First-principles data

6R-tantalum(IV) selenide (R3m), I_Se defect (site 3 of 4), 1 out of 16 by HISS → DOS near E_F (about ±0.4 eV) 0.346 states/eV per atom
Al3 C3 Hf4 Ti2 (C2/c), Ge_C defect (site 2 of 2), 1 out of 6 by r2SCAN-L → DOS near E_F (about ±0.4 eV) 0.421 states/eV per atom
Cu2 Ga2 Sc1 Y1 (P-3m1), Pb_Ga defect, 1 out of 12 by HSE03 → DOS near E_F (about ±0.4 eV) 0.421 states/eV per atom
dinickel boride (Fm-3m), Ni_B^× defect, 24-atom simulation cell by SCAN → DOS near E_F (about ±0.4 eV) 0.542 states/eV per atom